When the gas-phase formation of In(SiCl$_3$)F$_2$ and HF from InF$_3$ and SiHCl$_3$ by silylation is calculated with transition-state theory with Eckart tunneling on CCSD(T)//ωB97X-D3(BJ) (remark: not checked against measurements; its basis overbinds saddles with such heavy atoms, so the barrier is probably too low), the log10 of the bimolecular rate constant in cm³/(molecule·s) at 100 °C (high-pressure limit) is -26.9, the log10 of the bimolecular rate constant in cm³/(molecule·s) at 200 °C (high-pressure limit) is -24.3, the log10 of the bimolecular rate constant in cm³/(molecule·s) at 300 °C (high-pressure limit) is -22.5 and the log10 of the bimolecular rate constant in cm³/(molecule·s) at 400 °C (high-pressure limit) is -21.3.
When Ti at the Si site with added H near the interface of a HfO$_2$/SiO$_2$ bilayer on Si$_{0.75}$Ge$_{0.25}$(001) strained to match Si (depth 3.2 Å in Si$_{0.75}$Ge$_{0.25}$ from interface 1, upper Si$_{0.75}$Ge$_{0.25}$(001)/SiO$_2$ interface) is calculated with DFT (r2SCAN) (remark: one site in one model; this method missed its lab check), the Ti-H bond length, charge state -1 is 1.715 Å, the harmonic wavenumber of the Ti-H stretching vibration for charge state -1 is 1627 cm⁻¹, the anharmonic Ti-H stretch LVM frequency, charge state -1 is 1572 cm⁻¹, the harmonic Ti-D stretch wavenumber at charge state -1 is 1163 cm⁻¹ and the anharmonic Ti-D stretch wavenumber at charge state -1 is 1135 cm⁻¹.
We ran harmonic transition-state theory on optB88-vdW//rev-vdW-DF2 on bond scission in adsorbed SiFCH₃ yielding SiCH₃* + F* on the Ni/Si termination of NiSi(010) (Miller indices for b < a < c) (remark: the same calculation in rev-vdW-DF2 missed its lab check on barriers) and found that its log10 of the forward rate constant in s⁻¹ at 200 °C is 9.6, its log10 of the forward rate constant in s⁻¹ at 300 °C is 10.1, its log10 of the forward rate constant in s⁻¹ at 400 °C is 10.4 and its base-10 logarithm of the per-site reverse rate constant in s⁻¹ at 300 °C and unit coverages is 7.1.
When amorphous indium gallium oxide (2:1 In:Ga) with one O replaced by Cl (site mean) is calculated with DD-PBE0 (remark: a learned potential made the glass; not checked against measurements; only 4 of 8 sites gave a value; the sites that gave a value needn't be typical; some of the neutral vacancies are shallow in r2SCAN, and may ionise in a larger cell), the Fermi level, counted upwards from the conduction band minimum, at which the ion takes two electrons and parts into a neutral O vacancy and a distant ion (charge +1) is 0.43 eV.